DFT results

| Crystal | Symmetry | System | Method | Remark | Electron effective mass [m_e] | measured |
|---|---|---|---|---|---|---|
| ordered Si2.5Ge0.5N4 | Pm, #6 | - | mBJ | - | 0.47 | - |
| ZnSnSi2O6 | C2/c, #15 | (100) in-plane biaxial strain of +2.25%, no out-of-plane cell relaxation | GGA-PBEsol | - | 1.01 | - |
| ordered Hf0.75Zr0.25Se2 | C2/m, #12 | under biaxial strain of -1% in the (100) plane | r2SCAN+D3(BJ) | doubtful | 0.44 | - |
| ordered PbS0.2Se0.2Te0.6 | I4mm, #107 | - | GGA-PBE | - | 0.22 | - |
| AlLuSc2O6 | R3, #146 | - | GGA-PBE | - | 2.03 | - |
| In2Ga3Al3N8 | Pm | +0.5% biaxial strain in the (100) plane | GGA-PBEsol | - | 0.18 | - |
| ordered Cd0.75Hg0.25S | P3m1, #156 | +2% strain along [11-20], no Poisson relaxation | GGA-PBEsol | - | 0.07 | - |
| CdZnTe2 | P-4m2 | +1.2% biaxial strain in the (110) plane | GGA-PBE | - | 0.07 | - |
| AlInScN3 | I4mm, #107 | - | DFT-LDA | doubtful | 0.30 | - |
| ordered Ga0.5Al0.5As | P3m1, #156 | under biaxial strain of +2.4% in the (0001) plane | GGA-PBE | - | 0.04 | - |
| defect chalcopyrite Ga2ZnSe4 | I-4, #82 | under biaxial strain of +1% in the (001) plane | GGA-PBE | - | 0.13 | - |
| ordered PbSe0.2Te0.8 | R-3m, #166 | -4.5% uniaxial strain parallel to [11-20] | LAK | - | 0.15 | - |
| SrAl2HfO6 | P4/mmm | - | GGA-PBE | - | 0.60 | - |
| cubic diamond (C) | - | P = 6 GPa | SCC-DFTB (tight binding) | - | 0.37 | C (diamond, Fd-3m) at ambient pressure: electron mass 0.386 m_e (single crystal, conductivity, time-resolved cyclotron resonance) |
| ordered Mg0.375Cd0.25Zn0.375O | P3m1, #156 | -3% uniaxial strain parallel to [1-100] | PBE+D3 | - | 0.19 | - |
| ordered PbHf0.5Zr0.5O3 | P4/mmm, #123 | - | r²SCAN | doubtful | 0.29 | - |